Calculations on K2Li3InS4 in No. 72 with r2SCAN yield a calculated energy gap of 3.13 eV.

Calculations on Pt/Pd/Re(0001), 150 °C with RPBE energies in a Boltzmann average over cells with 0 to 3 CO yield a fractional surface coverage (θ) of CO of 0.25 ML.